{"formula": "H-covered InP(001)-2×2", "case": "neutral Ga atom on In's site, 1 H/dimer, cell area 1.39 nm²", "xc": "rev-vdW-DF2//r2SCAN+rVV10", "remark": "r2SCAN+rVV10 missed its lab check", "segregation energy from the tenth atomic layer to the second atomic layer (negative if favourable) [eV]": 0.04, "segregation energy from the tenth atomic layer to the fourth atomic layer (negative if favourable) [eV]": -0.18, "segregation energy from the tenth atomic layer to the sixth atomic layer (negative if favourable) [eV]": 0.00, "segregation energy from the tenth atomic layer to the eighth atomic layer (negative if favourable) [eV]": -0.05}